Calculated properties

We ran WC on the (110) Heusler ScNi2Ga surface (10.5 Å film) (remark: doubtful: it includes the strain energy of another functional's geometry) and found that its surface energy is 1.55 J/m2.